Within HSE06 on r²SCAN geometries, an O atom (bonded to 1 In and 2 Ga; 3.03 Å from the defect) at an O vacancy (charge 0; the missing O was bonded to 3 Ga; nearest metals Ga at 1.4 Å, Ga at 1.7 Å, Ga at 2.4 Å, Ga at 3.5 Å and In at 3.6 Å) in amorphous 1:4:1 indium-gallium-zinc oxide (remark: such values missed their lab check; a learned potential made the glass) is found to have a nuclear quadrupole coupling constant C_Q of ¹⁷O of 5.55 MHz.
Within r²SCAN+rVV10, the band of the skeletal bend at CH bonded to two C and Rh (the 2nd highest in wavenumber of 3 such; 2 modes per cell) at the reacting site before the step C5H5* + H* → CpH (earlier: CpH dissociates at a bond to H) on Rh(111) with no preadsorbed species (1.0 nm² cell) (remark: such values missed their lab check in r2SCAN+rVV10) is found to have a harmonic freq. (intensity-weighted avg.) of 604 cm-1 and a harmonic frequency ω of the deuterated analog (D for H) of 516 cm-1.
Within PBEsol on HSE06 geometries, the Al_{Hf}-La_{Hf} associate in m-hafnia (charge -1, spin 1/2, about C1 symmetry) (remark: this charge is never the stable one) is found to have a net unpaired spin on all aluminum atoms combined of 0.00 electrons, a net unpaired spin on all hafnium atoms combined of -0.01 electrons, a net unpaired spin on all lanthanum atoms combined of 0.02 electrons and a net unpaired spin on all oxygen atoms combined of 1.00 electrons.
Within r²SCAN on r²SCAN+rVV10 geometries, a surface W atom (bonded to 2 O and 10 W, and to O of the adsorbate; 1.1 Å below the adsorbate-free surface's top heavy atom) beside the adsorbed product of the step MeOH → OMe* + H* (MeOH dissociates at a bond to H) on W(110)-(2×1)-O (θ = 1/2, 3-fold hollow sites) (coverage 0.88 per nm²) (remark: the product may have lower forms) is found to have a ground-state Bader charge of W of 0.84 e and a final-state Bader charge of W, including the core-hole charge of 0.30 e.
the reaction Mo((CH3)3CN)2Cl2* → Mo(CH3C(CH2)(CH3)N)((CH3)3CN)Cl2* + H* on Mo(110) precovered with 5.7 CH3 per nm² (1.75 nm² cell) was studied in optB88-vdW//rev-vdW-DF2 (remark: the same calculation in rev-vdW-DF2 missed its lab check on clean surfaces' barriers; a ligand has nearly left the adsorbed molecule), where its activation energy from the adsorbed reactant equals 0.99 eV.
An O atom (bonded to 2 In and 2 Zn at 2.05 to 2.15 Å) in amorphous In-Zn oxide (In:Zn = 2:1) (defect-free, quenched sample 4) was studied in LAK on r²SCAN geometries (remark: such values missed their lab check; a learned potential made the glass), where its nuclear quadrupole coupling constant C_Q of ¹⁷O equals -1.78 MHz.
the reaction SiHOCH(CH3)2* → SiOCH(CH3)2* + H* on Si/Ti-terminated Ti5Si3(0001) was studied in harmonic transition-state theory on optB88-vdW//rev-vdW-DF2 (remark: the same calculation in rev-vdW-DF2 missed its lab check on barriers; the program warned about an electronic state; the barrier may be too low, as DFT didn't follow the whole path), where its log10(k_1/s⁻¹), forward step, T = 200 °C equals 5.7, its log10(k_1/s⁻¹), forward step, T = 300 °C equals 7.0, its log10(k_1/s⁻¹), forward step, T = 400 °C equals 7.9 and its log10 of the reverse reaction rate per site in s⁻¹ at unit coverages and 300 °C equals 1.7.
Within HISS, the oxygen vacancy complexed with hydrogen in the vicinity of the interface of amorphous Al2O3 with bixbyite-type In2O3(001) (0.0 Å into the amorphous Al2O3 from interface 2) (remark: one site in one model; includes a wider rearrangement of the stack; a lower structure may be missing; the passivant doesn't stay bonded at the defect; not checked against measurements) is found to have an energy gained by binding a free H atom with the Fermi level at the top of the valence band of bixbyite In2O3 of 5.94 eV and a binding energy relative to an isolated H atom with the Fermi level at midgap of bixbyite In2O3 (positive = bound) of 4.17 eV.
Within r²SCAN+rVV10, the band of the antisymmetric Si-C stretch of CH3 bonded to Si (mixed with the rock of CH3 bonded to Si; skeletal bend at Si bonded to two C, N and O; one mode per cell) at the reacting site after the step O-H* + SiMe3(NEt2) → O-SiMe2(NEt2)* + CH4 on amorphous SiO2 slab bearing 4.1 OH per square nanometer of surface (1.5 nm² cell) (remark: one small patch, and a learned potential made the glass; the product may have lower forms) is found to have a bond length averaged over the stretching bonds of 1.855 Å, a Cartesian harmonic force constant k coupling the two atoms along their bond of 15.6 eV/Å² and a fraction of the band's vibrational character from the assigned motion of 52 %.
Within r²SCAN+rVV10 on r²SCAN geometries, one impact of a neutral 25 eV Cl atom on (100)-oriented Si slab with a 2×1 reconstruction and every dimer atom singly terminated by Br (incident along the normal, on a line that passes 0.93 Å from Br 2.1 Å above the top and 0.70 Å from Si at the top, slab at 0 K) (remark: not checked against measurements; one trajectory, not a mean) is found to have a post-impact energy change, relaxed slab holding the Cl plus departed species at rest, referenced to the pristine slab plus free projectile of 3.04 eV.
Within PBEsol on r²SCAN+rVV10 geometries, perovskite-phase BaTiO3 with Pb occupying 4 of the Ba sites in 8 formula units (one quasi-random cell, stress-free, space group P42mc, pseudocubic axes a ≤ b ≤ c) (remark: not checked against measurements) is found to have an average Born effective charge of Ba along the a axis of 2.85 e, an average Born effective charge of Ba along the b axis of 2.85 e, an average Born effective charge of Ba along the c axis of 2.92 e, an average Born effective charge of Pb along the a axis of 3.57 e, an average Born effective charge of Pb along the b axis of 3.57 e and an average Born effective charge of Pb along the c axis of 3.55 e.
Ta_Hf point defect close to the interface of amorphous HfO2 on amorphous InGaZn4O7 (0.8 Å into the amorphous HfO2 from interface 1, at a site bonded to 5 O) was studied in HSE06 (remark: one site in one model), where its net spin moment of the cell at charge +1 equals 0.00 μB, its nearest-neighbor distance of the Ta atom, to O, charge state +1 equals 1.864 Å and its net atomic charge on the Ta atom from IAO population analysis, charge state +1 equals 1.83 e.